DFT results

Calculations on a surface Ga atom (bonded to 4 O; 2.5 Å below the surface's top heavy atom) of bare a-InGaZnO$_4$ with r²SCAN on r²SCAN+rVV10 geometries (remark: one small patch, and a learned potential made the glass) yield an initial-state Bader charge of Ga (no core hole) of 1.88 e and a Bader charge on core-ionised Ga, counting the hole's positive charge of 2.27 e.
Calculations on interstitial Ga in wurtzite GaN (space group P63mc) (charge +1, atom: Ga with 3 N at 1.90 to 2.10 Å and 6 Ga at 2.25 to 2.71 Å, part of the defect) with r2SCAN meta-GGA yield a ground-state partial charge on gallium from Bader analysis of 0.78 e and a shift in the QTAIM atomic charge of Ga from its value in the defect-free crystal of -0.83 e.
With r2SCAN meta-GGA, we obtain for a pair made of arsenic-site nitrogen and a hydrogen interstitial defect in gallium monoarsenide (charge +1) a ⟨q$_{Bader}$⟩ over 3 Ga atoms at 2.2 Å from the defect centre of 0.87 e, a net atomic charge from Bader analysis for one Ga atom 3.0 Å from the center of the defect of 0.59 e, a ⟨q$_{Bader}$⟩ over 4 As atoms at 3.9 Å from the defect centre of -0.67 e, a ⟨q$_{Bader}$⟩ over 3 As atoms at 4.0 Å from the defect centre of -0.66 e, a ⟨q$_{Bader}$⟩ over 3 As atoms at 4.1 Å from the defect centre of -0.67 e and a net atomic charge from Bader analysis for one Ga atom 4.7 Å from the center of the defect of 0.67 e.
With r2SCAN meta-GGA, we obtain for Sb on Ga's site in β-Ga2O3 (space group C2/m) (charge 0, on the Ga site with 6 O at 1.94 to 2.07 Å) a ⟨q$_{Bader}$⟩ over 2 Ga atoms at 3.3 Å from the defect centre of 1.90 e and a net atomic charge from Bader analysis for one Ga atom 3.4 Å from the center of the defect of 1.91 e.